DFT results

SiMe3(NMe2) adsorbed on GaAs(100)-(2×2), ending in As dimers with one H each, coverage 0.78 per nm², reacted: SiC5H16N (with H from the surface, unbound) | r2SCAN+rVV10 (remark: not checked against measurements; other products may be lower) | reactive adsorption energy from the gas (negative if exothermic): -0.79 eV
adsorbed MoF6 on a bare β-Si3N4 (0001) surface, coverage 0.67 per nm², reacted: split into MoF3 (on N) and 3 × F (on Si), 3 Mo-F bonds opened | HSE06-D3//r2SCAN+rVV10 (remark: not checked against measurements; the surface is metastable, as it has a lower form; other products may be lower) | reactive adsorption energy from the gas (negative if exothermic): -7.74 eV
SiHCl3 adsorbed on GaN(0001), with OH on three in four of the top Ga atoms and H2O on the rest, coverage 0.95 per nm², reacted: split into SiOH2Cl2 (with OH from the surface, unbound) and Cl (on Ga), 1 Si-Cl bond opened | HSE06-D3//r2SCAN+rVV10 (remark: not checked against measurements; the slab has an unscreened polarization field; the surface is metastable, as it has a lower form; other products may be lower) | reactive adsorption energy from the gas (negative if exothermic): -1.60 eV